[DFT-r2SCAN] Rb5Hg2F12 (space group C2/m): Rb 4p PDOS per atom integrated over occupied states = 6.0, mean energy of the filled rubidium 4p states measured from the Fermi level = -8.46 eV, Hg 5d PDOS per atom integrated over occupied states = 9.7, mean energy of the filled mercury 5d states measured from the Fermi level = -4.60 eV, F 2p PDOS per atom integrated over occupied states = 5.6, mean energy of the filled fluorine 2p states measured from the Fermi level = -2.58 eV